Simulation summary

SCAN run on Ruddlesden-Popper Ba2O4Sn, +2% strain applied along the [110] axis finished: median of the energy distribution of optical transitions = 8.889 eV, E_strained − E_unstrained = 3.183 meV per atom, uniaxial stress (+ tensile, − compressive) = 3.211 GPa
DFT-r2SCAN run on BaO12Sc2Te4 (P-1, triclinic) finished: median of the energy distribution of optical transitions = 7.770 eV
DFT-r2SCAN run on KNbO6Sc2 (R3, rhombohedral) finished: median of the energy distribution of optical transitions = 8.067 eV
r2SCAN+rVV10 run on Ni2Se3 (Cmcm, orthorhombic) finished: median of the energy distribution of optical transitions = 2.071 eV
DFT-PBEsol run on BaSr3O8 (Pmm2), +2.25% shear strain between [001] and [100] finished: median of the energy distribution of optical transitions = 9.350 eV, E_strained − E_unstrained = 1.002 meV per atom, shear stress = 0.792 GPa
Hartree-Fock run on Sb2SO6 (Ccce), on the lattice of Sb2SeO6 finished: median of the energy distribution of optical transitions = 14.45 eV
mBEEF run on MgTe (Fm-3m) finished: median of the energy distribution of optical transitions = 4.927 eV
SCAN run on SiGe (P-4m2), +1.5% biaxial strain in the (100) plane finished: median of the energy distribution of optical transitions = 3.872 eV, E_strained − E_unstrained = 5.914 meV per atom, mean in-plane stress σ∥ (positive = tensile) = 3.027 GPa
B3LYP run on MgLi2SiS4 (I-42m) finished: median of the energy distribution of optical transitions = 8.827 eV
M06 run on CdPb3SSe3 (Amm2), Pm order finished: median of the energy distribution of optical transitions = 4.017 eV
DFT-r2SCAN run on CrO4Sr (Pnma, orthorhombic), at the lattice parameters of BaCrO4 finished: median of the energy distribution of optical transitions = 6.189 eV
HSE06+BSE run on MgGa2HfO6 (R3) finished: median of the energy distribution of optical transitions = 9.394 eV
TASK run on ordered BeZnS0.5Te1.5 (Pmm2, orthorhombic), at 1 gigapascals finished: median of the energy distribution of optical transitions = 6.495 eV
DFT-r2SCAN run on YInC3N6 (Cm) finished: median of the energy distribution of optical transitions = 6.962 eV
mBJ run on Ca3In3O14Sn2V (P321, trigonal) finished: median of the energy distribution of optical transitions = 8.522 eV
DFT-r2SCAN run on Pb2Zn2SeTe3 (P-4m2) finished: median of the energy distribution of optical transitions = 3.622 eV